We ran HSE06 on r²SCAN geometries on a Zn atom (bonded to 4 O; 3.63 Å from the defect) at interstitial H (charge -1; as a hydroxyl; nearest metals Zn at 2.5 Å, Zn at 2.5 Å, Zn at 2.5 Å, Zn at 2.6 Å and Zn at 3.1 Å) in amorphous indium gallium zinc oxide with an atomic ratio of In:Ga:Zn = 1:1:4 (remark: such values missed their lab check; a learned potential made the glass; metals trap two of the electrons, and in HSE06 such forms are almost never as stable as charge +1) and found that its ⁶⁷Zn NQCC (C_Q) is -16.8 MHz.

We ran PBEsol on HSE06 geometries on a Mo(i) center in monoclinic hafnia (P21/c, No. 14) (charge -3, spin 1/2, about C1 symmetry, nucleus: Mo with 4 O at 2.10 to 2.23 Å and 6 Hf at 2.55 to 2.75 Å, part of the defect and with the most spin) (remark: transition-metal guests' couplings missed their lab check; this charge is never the stable one; the orbital term is left out, and may be large) and found that its isotropic ⁹⁵Mo hyperfine coupling a is -158 MHz and its axial ⁹⁵Mo hyperfine coupling b (A∥ = a + 2b) is -19.2 MHz.

We ran transition-state theory with Eckart tunneling on ωB97M-V//ωB97X-D3(BJ) on the gas-phase ligand exchange Ir(MeCp)(chd) + AlH3 → IrH(chd) + AlH2(MeCp) (chd: 1,3-cyclohexadiene) (remark: not checked against measurements; in ωB97M-V at 300 °C it's limited by the products' separation, so only an upper bound) and found that its base-10 logarithm of the high-pressure-limit probability of reaction per collision at 100 °C is -20.1, its base-10 logarithm of the high-pressure-limit probability of reaction per collision at 200 °C is -15.2, its base-10 logarithm of the high-pressure-limit probability of reaction per collision at 300 °C is -12.1 and its base-10 logarithm of the high-pressure-limit probability of reaction per collision at 400 °C is -9.9.

We ran transition-state theory on rev-vdW-DF2//r²SCAN+rVV10 on the reaction WOCl4 → WOCl3* + Cl* (with one of the surface's O pulled off it and onto the W in the product's settled form) on non-crystalline Al2O3 with 7.2 surface OH groups per square nanometer (10 Pa gas pressure, 1.11 nm² cell) (remark: this method missed its lab check on sticking probabilities; a higher saddle may lie on the way; includes a surface proton's move; one patch of a glass that a learned potential made; other bonds change too; the product can fall back, so it assumes a further step that takes 1 s; the slab has a lower form; with estimated vibrations) and found that its log10 of the site-normalised net rate (s⁻¹) at 150 °C, parallel reactions not considered is 4.1, its log10 of the site-normalised net rate (s⁻¹) at 250 °C, parallel reactions not considered is 2.6, its log10 of the site-normalised net rate (s⁻¹) at 350 °C, parallel reactions not considered is -0.2 and its log10 of the site-normalised net rate (s⁻¹) at 450 °C, parallel reactions not considered is -2.2.

We ran r²SCAN+rVV10 on the etch step SF6(g) → 2 F (each on 1 Al) + SF4 (on 1 Ni), where the SF4 is held only through its F, with no bond from its S to the surface (SF6 breaking its S-F bond) on pristine NiAl(110) surface (0.92 nm² surface cell) (remark: a structure isn't fully relaxed) and found that its Bader charge of the reacting Ni at the TS is -1.82 e, its Bader charge of the reacting S at the TS is 3.63 e and its Bader charge of the reacting F at the TS is -0.71 e.

When one impact of a neutral 36 eV Ar atom on graphite(0001) (incident along the normal, on a line that passes 0.70 Å from C at the top and 0.72 Å from C at the top, slab at 0 K) is calculated with r²SCAN molecular dynamics (remark: one trajectory, not a mean), the kinetic energy of the remaining atoms at the end of the simulation (265 fs) is 13.41 eV, the potential-energy increase ΔE_p in the final frame, at 265 fs is 10.03 eV and the energy dissipated by the damping representing the surrounding solid by the end of the 265 fs run is 8.97 eV.

When the reaction O-H* + SiH2(NEt2)2 → O-SiH2(NEt2)* + HNEt2 (SiH2(NEt2)2 = bis(diethylamino)silane) on methylated amorphous SiO2 with 2.8 Si-CH3/nm² and 1.4 OH/nm² (model of SiOCH) (10 Pa gas pressure, 1.45 nm² cell) is calculated with transition-state theory on r²SCAN+rVV10 (remark: this method missed its lab check on sticking probabilities; a higher saddle may lie on the way; one patch of a glass that a learned potential made; the slab may have a lower form), the Arrhenius activation energy of the reaction from the adsorbed state at 250 °C is 0.48 eV, the log10(ν / s⁻¹) of the reaction out of the adsorbed state at 250 °C is 12.0, the log10 of the surface reaction rate constant relative to the adsorbed state, k in s⁻¹, T = 250 °C is 7.4, the common logarithm of the rate coefficient for the reverse process (per second) at 250 °C is 6.9 and the log10 of the reaction probability per surface collision at 250 °C is -3.2.

We ran DFT (r2SCAN) on an O atom (bonded to 1 In and 2 Ga; 2.62 Å from the defect) at interstitial H (charge -1; as H on metal; nearest metals In at 1.8 Å, In at 2.0 Å, Ga at 3.3 Å, Ga at 3.4 Å and Ga at 3.5 Å) in amorphous indium-gallium oxide (3:1 In:Ga) (remark: such values missed their lab check; a learned potential made the glass; usually not the lowest form at this charge; includes a lasting rearrangement of the glass) and found that its ¹⁷O quadrupolar coupling constant C_Q is 4.48 MHz and its electric-field-gradient (EFG) asymmetry η is 0.21.

We ran CCSD(T)//PBE0-D3(BJ) on the gas-phase reaction SiH3Me + NH3 → SiH3(NH2) + CH4 and found that its enthalpy change of the reaction at 298 K is -48.1 kJ/mol.

We ran harmonic transition-state theory on r²SCAN+rVV10//rev-vdW-DF2 on the bond-breaking step that turns adsorbed AlH(CH3)2F into adsorbed AlH(CH3)2 plus fluorine adatom on Al/Ir-terminated IrAl(110) (remark: the same calculation in rev-vdW-DF2 missed its lab check on barriers; a bond is so stretched that an adsorbate may be little more than its pieces) and found that its log10 of the rate constant of the forward reaction in s⁻¹ at 200 °C is -0.6, its log10 of the rate constant of the forward reaction in s⁻¹ at 300 °C is 1.9, its log10 of the rate constant of the forward reaction in s⁻¹ at 400 °C is 3.7 and its log10 of the backward rate constant in site⁻¹ s⁻¹ at 300 °C and unit coverages is 10.2.

When a neutral S atom interacting with a neutral Te atom in vacuum (lowest electronic state found, relative to the separated-atom limit) is calculated with scalar-relativistic LDA (remark: not checked against measurements), the potential energy of interaction with the atoms 0.7 Å apart is 535.7 eV, the potential energy of interaction with the atoms 0.8 Å apart is 329.1 eV, the potential energy of interaction with the atoms 0.9 Å apart is 211.1 eV, the potential energy of interaction with the atoms 1 Å apart is 139.9 eV, the potential energy of interaction with the atoms 1.1 Å apart is 93.99 eV and the potential energy of interaction with the atoms 1.2 Å apart is 62.67 eV.

We ran LAK on r²SCAN geometries on a Zn atom (bonded to 5 O; 3.85 Å from the defect) at an O vacancy (charge 0; the missing O was bonded to 2 In and 1 Zn; nearest metals Zn at 1.7 Å, In at 1.8 Å, In at 2.3 Å, Ga at 3.2 Å and Ga at 3.2 Å) in a-InGaZnO4 obtained at a quenching rate of 270 K ps⁻¹ (remark: such values missed their lab check; a learned potential made the glass) and found that its ⁶⁷Zn NQCC (C_Q) is 35.3 MHz.

When Ti in the fcc-Cu Σ9(111)/(-1-15)[1-10] asymmetric tilt GB (one solute per 1.00 nm² of GB, occupying the most loosely packed Cu site) is calculated with DFT (r2SCAN) (remark: this method missed its lab check), the segregation energy from substitutional solution in bulk copper (negative when the solute is bound) is -0.33 eV.

When the gas-phase reaction between MoO2I2 and SiF2 yielding the insertion product MoO2(SiF2I)I is calculated with ωB97M-V//ωB97X-D3(BJ) (remark: this method missed its lab check on transition metals' reaction enthalpies; a species has a lower, rearranged form), the ΔH of reaction at 298 K is -79.4 kJ/mol, the ΔG of reaction at 100 °C and 1 bar is -20.2 kJ/mol, the ΔG of reaction at 200 °C and 1 bar is -3.4 kJ/mol, the ΔG of reaction at 300 °C and 1 bar is 13.3 kJ/mol and the ΔG of reaction at 400 °C and 1 bar is 29.9 kJ/mol.

When a surface O atom (bonded to H and Si, and to Al of the adsorbate; donating an H bond to O; level with the adsorbate-free surface's top heavy atom) beside intact adsorbed AlHMe2 on Si(100)-(2×1) slab with one OH at the same end of every dimer in a row and one H at the opposite end (coverage 0.85 × 10¹⁴ cm⁻²) is calculated with HSE06 ΔSCF on r²SCAN+rVV10 geometries (remark: its lab check passed, but had no case like this), the O 1s XPS binding energy referred to the vacuum level of the surface before adsorption and calibrated to a single measured peak is 537.48 eV.

We ran HSE06 on r²SCAN geometries on a Ga atom (bonded to 4 O at 1.78 to 1.92 Å) in amorphous indium-gallium oxide (1:1 In:Ga) (quenched structure 1, no defects) (remark: such values missed their lab check; a learned potential made the glass) and found that its C_Q (e²qQ/h) of ⁷¹Ga is -25.3 MHz.

We ran PBEsol on HSE06 geometries on a Vac(Y) center in C-type yttria (charge +1, spin 1, on the Y site with 6 O at a mean 2.28 Å, about C1 symmetry, nucleus: O with 3 Y at 2.28 to 2.40 Å, with the most spin) (remark: the state is in doubt) and found that its ¹⁷O A_iso is -10.3 MHz, its anisotropic ¹⁷O hyperfine coupling constant b (A∥ = a + 2b) is -41.5 MHz, its ¹⁷O quadrupole coupling constant is -10.4 MHz and its Voronoi spin population of the atom is 0.596 electrons.

We ran transition-state theory on optB88-vdW//r²SCAN+rVV10 on MoO2Cl2 adsorbed on a full inhibitor layer of benzaldehyde (bound by benzaldehyde → C7H5O* + ½ H2; 2.0 per nm²), less one molecule per cell, on Mo (110), bare (1.54 nm² supercell) (remark: not checked against measurements; with estimated vibrations) and found that its Arrhenius activation energy of molecular desorption at 400 °C is 4.32 eV, its log10 of the rate coefficient for molecular desorption in s⁻¹ at 250 °C is -23.5, its log10 of the rate coefficient for molecular desorption in s⁻¹ at 400 °C is -14.2 and its log10 of the rate coefficient for molecular desorption in s⁻¹ at 550 °C is -8.3.

We ran rev-vdW-DF2 on CCHCHCHC/NiSi(010) (Ni/Si-terminated, axis convention b < a < c) (remark: the surface itself rearranges) and found that its nearest surface Si distance from adsorbate C is 1.87 Å, its nearest surface Ni distance from adsorbate C is 1.97 Å, its maximum C–C bond distance in the adsorbate is 1.44 Å and its length of the longest C-H bond within the adsorbed species is 1.10 Å.

When HCOOH(ad) → HCOO(ad) + H(ad) on EtCp/Ru(0001) (EtCp precoverage 1.9 × 10¹⁴ cm⁻²) (surface cell area 1.59 nm²) is calculated with harmonic transition-state theory on rev-vdW-DF2 (remark: this method missed its lab check on clean surfaces' barriers; any barrier to entering the layer is left out), the log10 of the unblocked reaction probability per gas-surface encounter at 300 °C (no blocking by the layer) is 0.0.

When a single N-for-O substitution in an amorphous oxide with cation composition In:Ga:Zn = 2:1:2 (charge 0, with N bonded to Zn at 1.98 Å, In at 2.10 Å, In at 2.22 Å, In at 2.32 Å) is calculated with DFT (r2SCAN) (remark: a learned potential made the glass), the Bader effective charge of that N is -1.21 e.

We ran scalar-relativistic CCSD(T) on a neutral Br atom interacting with a neutral Pt atom in vacuum (lowest electronic state found, relative to the separated-atom limit) (remark: not checked against measurements; lacks spin-orbit coupling, which matters here) and found that its potential energy of interaction with the atoms 1.1 Å apart is 136.8 eV, its potential energy of interaction with the atoms 1.2 Å apart is 84.72 eV, its potential energy of interaction with the atoms 1.3 Å apart is 52.24 eV, its potential energy of interaction with the atoms 1.4 Å apart is 31.66 eV, its potential energy of interaction with the atoms 1.5 Å apart is 18.47 eV and its potential energy of interaction with the atoms 1.6 Å apart is 10.00 eV.

When the reaction SiH3CH3(g) → SiH2CH3* + H* (dissociative adsorption) at two bonded surface atoms (bare Ge and bare Ge) on otherwise H-covered Si(110) (1.25 nm² cell) is calculated with transition-state theory on HSE06-D3(BJ)//r²SCAN+rVV10 with a ωB97M-V cluster correction (remark: r2SCAN+rVV10 missed its lab check on barriers), the log10 r (r in s⁻¹ per free site), from the gas phase at 1 Torr and 400 °C is -1.2, the log10 r (r in s⁻¹ per free site), from the gas phase at 1 Torr and 600 °C is -0.5, the log10 r (r in s⁻¹ per free site), from the gas phase at 1 Torr and 800 °C is 0.0, the log10 r (r in s⁻¹ per free site), from the gas phase at 1 Torr and 1000 °C is 0.4, the log10 of the rate constant in s⁻¹ from the adsorbed state at 400 °C is 5.9 and the log10 of the rate constant in s⁻¹ from the adsorbed state at 600 °C is 7.3.

When CH3O* → HCHO* + H* on Ru/Si-terminated RuSi(110) with the CsCl structure is calculated with harmonic transition-state theory on r²SCAN+rVV10//rev-vdW-DF2 (remark: the same calculation in rev-vdW-DF2 missed its lab check on barriers), the log10 of the rate constant of the forward reaction in s⁻¹ at 200 °C is 1.7, the log10 of the rate constant of the forward reaction in s⁻¹ at 300 °C is 3.5, the log10 of the rate constant of the forward reaction in s⁻¹ at 400 °C is 4.8 and the log10 of the backward rate constant in site⁻¹ s⁻¹ at 300 °C and unit coverages is 8.2.

We ran PBEsol ΔSCF on r²SCAN geometries on a C(O) center in cubic indium(III) oxide (charge +4, atom: In with 4 O at 2.06 to 2.18 Å and 1 C at 2.28 Å, 2.3 Å from the defect) (remark: such values missed their lab check, which had only other elements; metastable, as the same atoms form a lower defect) and found that its In 3d binding energy shift with respect to the corresponding site in the pristine bulk is 1.68 eV and its In 3d BE shift referenced to the mean over In sites in the pristine host is 1.65 eV.

When Ni2Ta9S6 (P-62m, No. 189) (r2SCAN-optimized geometry) is calculated with r²SCAN + SOC + Boltzmann transport with a constant mean free path (remark: not checked against measurements), the orbital MR (B ⊥ I, Bλ = 100 T nm, three-axis average) is 3.8 %, the orbital MR (B ⊥ I, Bλ = 1000 T nm, three-axis average) is 64 %, the relative resistivity change from orbital motion in a longitudinal magnetic field, averaged over three axes at Bℓ = 100 T nm is 1.6 % and the relative resistivity change from orbital motion in a longitudinal magnetic field, averaged over three axes at Bℓ = 1000 T nm is 16 %.

When the gas-phase dissociative ionization e⁻ + SnH2(NHMe2) → SnH2 + HNMe2⁺ + 2 e⁻ is calculated with ωB97M-V//ωB97X-D3(BJ) (remark: not checked against measurements), the E_th (thermochemical, 0 K) is 9.22 eV.

We ran r²SCAN-D4//ωB97X-D3(BJ) on the gas-phase dissociative electron attachment e⁻ + BH2(NMe2) → BH2 + NMe2⁻ (remark: not checked against measurements) and found that its E_th (thermochemical, 0 K) is 4.92 eV.

When the silyl-transfer reaction TiCl4 + Si2Cl6 → Ti(SiCl3)Cl3 + SiCl4 in the gas phase is calculated with ωB97X-D3(BJ), the entropy of activation at 298 K and 1 bar (singlet pathway, from separated reactants) is -187.0 J/(mol K) and the zero-point vibrational energy contribution to the enthalpy of activation from separated reactants along the singlet path is 1.6 kJ/mol.

We ran DFT (r2SCAN) on the Σ11 (7 7 10)/(1 1 14)[1-10] asymmetric tilt grain boundary in bcc Ta (remark: not checked against measurements; a lower structure may exist; may depend on the cell's size) and found that its W_sep is 4.46 J m-2.

When the elementary step SiF3I* + * → SiF2I* + F* on TaSi2(10-12) with Si termination is calculated with RPBE//rev-vdW-DF2 (remark: a lower path, on which other bonds change too, may exist; the reactant is unbound in this method, so this means little), the E_TS − E_IS, with the adsorbed reactant as initial state is 1.09 eV.

When O at an interstitial site in amorphous In-Ga-Zn oxide (In:Ga:Zn = 1:4:1 at. ratio) (at a site where it rests at charge 0 as a peroxide ion, with O bonded to Ga at 1.91 Å, Zn at 1.94 Å, and O bonded to Ga at 1.86 Å, In at 2.26 Å, Fermi level at the conduction band minimum, against ½O2) is calculated with DD-PBE0 (remark: a learned potential made the glass; not checked against measurements, and a related check on crystals missed; one site in one model; includes a lasting rearrangement of the glass), the formation energy of the defect in the 0 charge state is 1.00 eV.